First-principles data

compound & system & method & remark & result \\
\hline
substitutional Cl on the Al site at the Al$_{3}$Sc(111)/Ru(0001) coincidence interface & interfacial solute density of one atom per 0.87 nm², 3:13 surface cells in coincidence at 16.1°, ruthenium layer strained by 2.7% and 2.7% & DFT-r2SCAN & not checked against measurements; an idealized interface, with no sites tried inside the Ru; the two sides sheared, so it depends on the coverage; the conductor would break within itself first & free-surface segregation energy from a substitutional site in bulk Al3Sc (negative if bound) (solute on the Ru fracture surface) -3.03 eV \\
Cl substituting for Sc at the coincidence interface of Al3Sc(111) with Ta-terminated WC-type TaN(0001) & one solute atom per 0.87 nm², matched at 1:4 surface cells, rotated by 0°, TaN strained by -1.6% and -1.6% & DFT-r2SCAN & not checked against measurements; an idealized interface, with no sites tried inside the TaN; the host has moments that may be an artifact; the conductor would break within itself first & ΔE$_{seg}$ (substitutional site in bulk Al$_{3}$Sc → TaN fracture surface, < 0 if bound) -4.28 eV \\
P substituting for Al at the coincidence interface of Al$_{3}$Sc(111) with N-terminated TiN(111) & Γ = 1/0.87 atoms/nm², 1:4 interface supercell, twisted by 0°, TiN lattice strained -3.4% and -3.4% & DFT-r2SCAN & not checked against measurements; an idealized interface, with no sites tried inside the TiN; the conductor would break within itself first & E$_{seg}$^FS, substitutional solute from bulk Al$_{3}$Sc to the Al$_{3}$Sc fracture surface (negative = bound) -1.27 eV \\
Si substituting for Al at the coincidence interface of Al3Sc(111) with two sheets of graphene & 0.87 nm² per solute atom, 3:16 coincidence of surface unit cells, 30° in-plane rotation, strain in graphene of 1.8% and 1.8% & r2SCAN+rVV10 & not checked against measurements; an idealized interface, with no sites tried inside the graphene & E$_{seg}$^FS, substitutional solute from bulk Al$_{3}$Sc to the Al$_{3}$Sc fracture surface (negative = bound) -0.53 eV \\